Task: estimate the Boltzmann equation in the hybrid HSE06, with Ag's mass set to 63.5 result for InCo4AgSe8 (space group F-43m, cubic) (temperature: 300, mass of: Ag, mass: 63.5).
Answer: mean lattice thermal conductivity at 300 K by the Boltzmann equation in HSE06, with one element's mass changed 10.45 W/(m K), lattice thermal conductivity in its best direction at 300 K by the Boltzmann equation in HSE06, with one element's mass changed 10.45 W/(m K), lattice thermal conductivity in its worst direction at 300 K by the Boltzmann equation in HSE06, with one element's mass changed 10.45 W/(m K), ratio of the best direction's lattice thermal conductivity to the worst's at 300 K by the Boltzmann equation in HSE06, with one element's mass changed 1.00, mean lattice thermal conductivity with one isotope of each element at 300 K by the Boltzmann equation in HSE06, with one element's mass changed 10.66 W/(m K) and mean width of the phonons, as a share of their frequency, at 300 K by the Boltzmann equation in HSE06, with one element's mass changed 0.76 %

Task: estimate the Boltzmann equation in the hybrid HSE06, with Ba's mass set to 87.6 result for double perovskite Ba2NiMoO6 (space group Fm-3m) (temperature: 300, mass of: Ba, mass: 87.6) (remark: without scattering by spins).
Answer: mean lattice thermal conductivity at 300 K by the Boltzmann equation in HSE06, with one element's mass changed 6.78 W/(m K), lattice thermal conductivity in its best direction at 300 K by the Boltzmann equation in HSE06, with one element's mass changed 6.78 W/(m K), lattice thermal conductivity in its worst direction at 300 K by the Boltzmann equation in HSE06, with one element's mass changed 6.78 W/(m K), ratio of the best direction's lattice thermal conductivity to the worst's at 300 K by the Boltzmann equation in HSE06, with one element's mass changed 1.00, mean lattice thermal conductivity with one isotope of each element at 300 K by the Boltzmann equation in HSE06, with one element's mass changed 6.89 W/(m K) and lattice thermal conductivity along a at 300 K by the Boltzmann equation in HSE06, with one element's mass changed 6.78 W/(m K)

Q: What does Boltzmann equation in the hybrid HSE06, with Sn's mass set to 63.5 give for CrSnAsO6 (space group P42nm) (temperature: 300, mass of: Sn, mass: 63.5) (remark: without scattering by spins)?
A: The mean lattice thermal conductivity at 300 K by the Boltzmann equation in HSE06, with one element's mass changed is 34.86 W/(m K), the lattice thermal conductivity in its best direction at 300 K by the Boltzmann equation in HSE06, with one element's mass changed is 42.28 W/(m K), the lattice thermal conductivity in its worst direction at 300 K by the Boltzmann equation in HSE06, with one element's mass changed is 31.14 W/(m K), the ratio of the best direction's lattice thermal conductivity to the worst's at 300 K by the Boltzmann equation in HSE06, with one element's mass changed is 1.36, the mean lattice thermal conductivity with one isotope of each element at 300 K by the Boltzmann equation in HSE06, with one element's mass changed is 35.40 W/(m K) and the lattice thermal conductivity along a at 300 K by the Boltzmann equation in HSE06, with one element's mass changed is 31.14 W/(m K).

Task: estimate the Boltzmann equation in the hybrid HSE06, with Li's mass set to 23 result for MnLi2GeO4 (space group Pmn21, orthorhombic) (temperature: 300, mass of: Li, mass: 23.0) (remark: without scattering by spins).
Answer: mean lattice thermal conductivity at 300 K by the Boltzmann equation in HSE06, with one element's mass changed 8.97 W/(m K), lattice thermal conductivity in its best direction at 300 K by the Boltzmann equation in HSE06, with one element's mass changed 11.09 W/(m K), lattice thermal conductivity in its worst direction at 300 K by the Boltzmann equation in HSE06, with one element's mass changed 6.60 W/(m K), ratio of the best direction's lattice thermal conductivity to the worst's at 300 K by the Boltzmann equation in HSE06, with one element's mass changed 1.68, mean lattice thermal conductivity with one isotope of each element at 300 K by the Boltzmann equation in HSE06, with one element's mass changed 9.17 W/(m K) and lattice thermal conductivity along a at 300 K by the Boltzmann equation in HSE06, with one element's mass changed 11.09 W/(m K)

Task: estimate the Boltzmann equation in the hybrid HSE06, with Si's mass set to 72.6 result for ZnBeSi2As4 (space group I-42m, tetragonal) (temperature: 300, mass of: Si, mass: 72.6).
Answer: mean lattice thermal conductivity at 300 K by the Boltzmann equation in HSE06, with one element's mass changed 35.45 W/(m K), lattice thermal conductivity in its best direction at 300 K by the Boltzmann equation in HSE06, with one element's mass changed 38.06 W/(m K), lattice thermal conductivity in its worst direction at 300 K by the Boltzmann equation in HSE06, with one element's mass changed 30.24 W/(m K), ratio of the best direction's lattice thermal conductivity to the worst's at 300 K by the Boltzmann equation in HSE06, with one element's mass changed 1.26, mean lattice thermal conductivity with one isotope of each element at 300 K by the Boltzmann equation in HSE06, with one element's mass changed 36.63 W/(m K) and mean width of the phonons, as a share of their frequency, at 300 K by the Boltzmann equation in HSE06, with one element's mass changed 0.35 %

Task: estimate the Boltzmann equation in the hybrid HSE06, with Hg's mass set to 112.4 result for HgCu2GeTe2Se2 (space group C2, monoclinic) (temperature: 300, mass of: Hg, mass: 112.4) (remark: k-mesh untested).
Answer: mean lattice thermal conductivity at 300 K by the Boltzmann equation in HSE06, with one element's mass changed 2.41 W/(m K), lattice thermal conductivity in its best direction at 300 K by the Boltzmann equation in HSE06, with one element's mass changed 2.59 W/(m K), lattice thermal conductivity in its worst direction at 300 K by the Boltzmann equation in HSE06, with one element's mass changed 2.08 W/(m K), ratio of the best direction's lattice thermal conductivity to the worst's at 300 K by the Boltzmann equation in HSE06, with one element's mass changed 1.24, mean lattice thermal conductivity with one isotope of each element at 300 K by the Boltzmann equation in HSE06, with one element's mass changed 2.43 W/(m K) and lattice thermal conductivity along a at 300 K by the Boltzmann equation in HSE06, with one element's mass changed 2.31 W/(m K)

Task: estimate the Boltzmann equation in the hybrid HSE06, with Pt's mass set to 51 result for VPtO4 (space group Cmmm, orthorhombic) (temperature: 300, mass of: Pt, mass: 51.0) (remark: without scattering by spins).
Answer: mean lattice thermal conductivity at 300 K by the Boltzmann equation in HSE06, with one element's mass changed 44.01 W/(m K), lattice thermal conductivity in its best direction at 300 K by the Boltzmann equation in HSE06, with one element's mass changed 66.83 W/(m K), lattice thermal conductivity in its worst direction at 300 K by the Boltzmann equation in HSE06, with one element's mass changed 29.07 W/(m K), ratio of the best direction's lattice thermal conductivity to the worst's at 300 K by the Boltzmann equation in HSE06, with one element's mass changed 2.30, mean lattice thermal conductivity with one isotope of each element at 300 K by the Boltzmann equation in HSE06, with one element's mass changed 44.14 W/(m K) and lattice thermal conductivity along a at 300 K by the Boltzmann equation in HSE06, with one element's mass changed 36.12 W/(m K)

Q: What does Boltzmann equation in the hybrid HSE06, with K's mass set to 133 give for InNaK2Sb2 (space group Cmce, orthorhombic) (temperature: 300, mass of: K, mass: 133.0)?
A: The mean lattice thermal conductivity at 300 K by the Boltzmann equation in HSE06, with one element's mass changed is 0.94 W/(m K), the lattice thermal conductivity in its best direction at 300 K by the Boltzmann equation in HSE06, with one element's mass changed is 1.15 W/(m K), the lattice thermal conductivity in its worst direction at 300 K by the Boltzmann equation in HSE06, with one element's mass changed is 0.57 W/(m K), the ratio of the best direction's lattice thermal conductivity to the worst's at 300 K by the Boltzmann equation in HSE06, with one element's mass changed is 2.01, the mean lattice thermal conductivity with one isotope of each element at 300 K by the Boltzmann equation in HSE06, with one element's mass changed is 0.94 W/(m K) and the mean width of the phonons, as a share of their frequency, at 300 K by the Boltzmann equation in HSE06, with one element's mass changed is 2.19 %.

Task: estimate the Boltzmann equation in the hybrid HSE06, with Se's mass set to 32.1 result for Zn2GeSe4 (space group I-42m, tetragonal) (temperature: 300, mass of: Se, mass: 32.1).
Answer: mean lattice thermal conductivity at 300 K by the Boltzmann equation in HSE06, with one element's mass changed 8.86 W/(m K), lattice thermal conductivity in its best direction at 300 K by the Boltzmann equation in HSE06, with one element's mass changed 11.57 W/(m K), lattice thermal conductivity in its worst direction at 300 K by the Boltzmann equation in HSE06, with one element's mass changed 7.51 W/(m K), ratio of the best direction's lattice thermal conductivity to the worst's at 300 K by the Boltzmann equation in HSE06, with one element's mass changed 1.54, mean lattice thermal conductivity with one isotope of each element at 300 K by the Boltzmann equation in HSE06, with one element's mass changed 9.26 W/(m K) and mean width of the phonons, as a share of their frequency, at 300 K by the Boltzmann equation in HSE06, with one element's mass changed 1.34 %

Task: estimate the Boltzmann equation in the hybrid HSE06, with Ba's mass set to 87.6 result for Hf7Ba2O16 (space group R-3, rhombohedral) (temperature: 300, mass of: Ba, mass: 87.6).
Answer: mean lattice thermal conductivity at 300 K by the Boltzmann equation in HSE06, with one element's mass changed 4.45 W/(m K), lattice thermal conductivity in its best direction at 300 K by the Boltzmann equation in HSE06, with one element's mass changed 5.53 W/(m K), lattice thermal conductivity in its worst direction at 300 K by the Boltzmann equation in HSE06, with one element's mass changed 3.91 W/(m K), ratio of the best direction's lattice thermal conductivity to the worst's at 300 K by the Boltzmann equation in HSE06, with one element's mass changed 1.41, mean lattice thermal conductivity with one isotope of each element at 300 K by the Boltzmann equation in HSE06, with one element's mass changed 4.46 W/(m K) and mean width of the phonons, as a share of their frequency, at 300 K by the Boltzmann equation in HSE06, with one element's mass changed 2.69 %

Q: What does Boltzmann equation in the hybrid HSE06, with Nd's mass set to 60 give for SnNd2Te (space group I41/amd, tetragonal) (temperature: 300, mass of: Nd, mass: 60.0) (remark: without scattering by electrons; metallic, and in good metals electrons carry most of the heat; the lattice part leaves out scattering by electrons, so may be too high)?
A: The mean lattice thermal conductivity at 300 K by the Boltzmann equation in HSE06, with one element's mass changed is 19.16 W/(m K), the lattice thermal conductivity in its best direction at 300 K by the Boltzmann equation in HSE06, with one element's mass changed is 20.92 W/(m K), the lattice thermal conductivity in its worst direction at 300 K by the Boltzmann equation in HSE06, with one element's mass changed is 15.64 W/(m K), the ratio of the best direction's lattice thermal conductivity to the worst's at 300 K by the Boltzmann equation in HSE06, with one element's mass changed is 1.34, the mean lattice thermal conductivity with one isotope of each element at 300 K by the Boltzmann equation in HSE06, with one element's mass changed is 20.39 W/(m K) and the lattice thermal conductivity along a at 300 K by the Boltzmann equation in HSE06, with one element's mass changed is 20.92 W/(m K).

Q: What does Boltzmann equation in the hybrid HSE06, with Mg's mass set to 65.4 give for Al2MgO4 spinel (space group Fd-3m, cubic) (temperature: 300, mass of: Mg, mass: 65.4)?
A: The mean lattice thermal conductivity at 300 K by the Boltzmann equation in HSE06, with one element's mass changed is 30.97 W/(m K), the lattice thermal conductivity in its best direction at 300 K by the Boltzmann equation in HSE06, with one element's mass changed is 30.97 W/(m K), the lattice thermal conductivity in its worst direction at 300 K by the Boltzmann equation in HSE06, with one element's mass changed is 30.97 W/(m K), the ratio of the best direction's lattice thermal conductivity to the worst's at 300 K by the Boltzmann equation in HSE06, with one element's mass changed is 1.00, the mean lattice thermal conductivity with one isotope of each element at 300 K by the Boltzmann equation in HSE06, with one element's mass changed is 32.40 W/(m K) and the mean width of the phonons, as a share of their frequency, at 300 K by the Boltzmann equation in HSE06, with one element's mass changed is 0.83 %.